First-principles data

crystal & space group & system & method & result \\
\hline
α-WB & I4₁/amd & - & BEEF-vdW & electronic DOS in a window of about ±0.4 eV centered on the Fermi energy 0.321 states/eV per atom \\
Pt3Au & C2/m & Ag substituting for Au, 1 in 9 & HSE & electronic DOS in a window of about ±0.4 eV centered on the Fermi energy 0.788 states/eV per atom \\
TiSnPt₂Se₈ & P1̄ & Sb_Se defect (site 4 of 4), 1 in 16 & HSE12s & electronic DOS in a window of about ±0.4 eV centered on the Fermi energy 0.182 states/eV per atom \\
Sc₄AgCu & P4/mmm & Au_Cu defect, 1 in 4 & HSE & electronic DOS in a window of about ±0.4 eV centered on the Fermi energy 0.731 states/eV per atom; spin polarization near E_F 6.21 %; total magnetic moment per cell 10.01 μ_B; highest spin magnetic moment among all atomic sites 0.449 μ_B \\